DFT results

| Formula | System | Method | Remark | Infrared band strength per cell for out-of-plane polarisation [km/mol] |
|---|---|---|---|---|
| a-SiO2 surface at a coverage of 4.1 OH/nm² | band of the bend of OH bonded to Si (mixed with the Si-O stretch of O bonded to Hf and Si; Si-O stretch of OH bonded to Si; the higher in wavenumber of 2 such; one mode per cell) at the reacting site after the step O-H* + (O)2Hf(C5H5)(NMe2)* → (O)3Hf(C5H5)* + HNMe2 (earlier: HfCp(NMe2)3 binds at O-H and loses NMe2 as HNMe2, then the grafted group loses NMe2 as HNMe2 to another O-H), lateral cell size 1.5 nm² | PBEsol | not checked against measurements; one small patch, and a learned potential made the glass; the product may have lower forms | 270 |